Calculated properties

compound & system & theory & remark & Co-centred 3d character of the orbital holding the additional electron in the structurally rearranged anion [%] & C-centred 2p character of the orbital holding the additional electron in the structurally rearranged anion [%] & ⟨r²⟩^(1/2) of the extra electron's orbital in the rearranged anion [Å] \\
\hline
gaseous Co(MeCp)(C4H6) & name: (butadiene)(methylcyclopentadienyl)cobalt & ωB97M-V//ωB97X-D3(BJ) & a ground state's spin is unsure & 91 & 7 & 1.0 \\